{"compound": "Mg3Zn2Ga2", "space_group": "Immm", "method": "r²SCAN", "real part of the dielectric constant at a wavelength of 633 nm": -2.4, "imaginary dielectric function ε2(633 nm)": 50}
{"compound": "C14H12Cl2O2", "space_group": "P-1", "method": "r2SCAN+rVV10", "avg. Bader vol. (C) [Å3]": 9.3, "avg. Bader vol. (H) [Å3]": 6.2, "avg. Bader vol. (O) [Å3]": 16.1, "avg. Bader vol. (Cl) [Å3]": 28.4}